Calculated properties

Q: What does PBEsol give for the (100) face of tetragonal Ru2CuO6 (No. 136) (9.0 Å film)?
A: The γ_surf is 1.25 J/m².

Task: estimate the LDA result for the (010) face of orthorhombic Al5PAsSb3 (No. 44) (4.2 Å film) (remark: doubtful: it includes the strain energy of another functional's geometry).
Answer: γ_surf 0.66 J/m²

Task: estimate the PET-MAD-S 1.6 (machine-learned potential) result for the (010) face of monoclinic Cs2PbSn2Te4 (No. 12) (6.6 Å film).
Answer: γ_surf 0.32 J/m²

Task: estimate the r2SCAN+rVV10 result for the (11-20) face of trigonal YCu3P2 (No. 164) (3.9 Å film).
Answer: γ_surf 1.25 J/m²